First-principles data

PBEsol predicts that tetragonal HfSc2Ru3 in P4/mmm has a bulk modulus B of 174 GPa.
PET-OMat-S (machine-learned potential) gives tetragonal Mg2ScCu in I4/mmm a bulk modulus B of 53 GPa.
HSE06+D3(BJ) predicts that monoclinic Ga2Sb2SeSTe4 in P2/m has a bulk modulus B of 43 GPa.
HSE06 gives tetragonal LaMo5 in P4/mmm a bulk modulus B of 155 GPa.
PET-MAD-S 1.6 (machine-learned potential) predicts that cubic TiAgCu4 in F-43m has a bulk modulus B of 132 GPa.
PBEsol gives Hg4CdTe5 in I-4m2 a bulk modulus B of 42 GPa.
r²SCAN predicts that orthorhombic Al3NP2 in Imm2 has a bulk modulus B of 115 GPa.
SevenNet-l3i5+D3(BJ) (machine-learned potential) gives YBiCu2O4 in P-3m1 (1 + 1 superlattice) a bulk modulus B of 107 GPa.
PET-OMAD-S (machine-learned potential) predicts that tetragonal InAl4Sb5 in I-4 has a bulk modulus B of 49 GPa.
r²SCAN predicts that orthorhombic SrMg3O4 in Cmmm has a bulk modulus B of 138 GPa.
PBEsol gives tetragonal Y2ScAg3 in P4/mmm a bulk modulus B of 80 GPa.
LDA gives hexagonal Cd6SeS5 in P-62m a bulk modulus B of 95 GPa.
LDA predicts that tetragonal LaLu2Cu in P4mm has a bulk modulus B of 55 GPa.
PBEsol gives Cu2ZnCl4 in P-42m a bulk modulus B of 30 GPa.
PBEsol predicts that Ca2AgCuAs2 in P-6m2 has a bulk modulus B of 65 GPa.
PBEsol gives rhombohedral cesium hexafluoroiodate(V) (CsIF6) in R-3 a bulk modulus B of 9 GPa.
MACE-MPA-0 (machine-learned potential) gives orthorhombic Mg3La3Sc3CdIn2 in Imm2 a bulk modulus B of 50 GPa.
r²SCAN predicts that palladium (Pd) has a bulk modulus B of 186 GPa. As measured, it has a bulk modulus of 180.8 GPa (298 K, isothermal).
PET-OMat-S (machine-learned potential) predicts that tetragonal AlSc2In in P4/mmm has a bulk modulus B of 67 GPa.
MACE-MPA-0 (machine-learned potential) predicts that orthorhombic La2Au4ZnGaIn2 in C222 has a bulk modulus B of 76 GPa.
PBEsol predicts that tetragonal SrMgTaPt2 in I-4m2 has a bulk modulus B of 109 GPa.
PET-OMat-S (machine-learned potential) gives monoclinic YCuSe2 in P2/m a bulk modulus B of 53 GPa.
optB88-vdW gives rhombohedral Sn2AsPS6 in R3 a bulk modulus B of 26 GPa.
PET-OMat-S (machine-learned potential) predicts that trigonal NaIrSe2 in P-3m1 has a bulk modulus B of 60 GPa.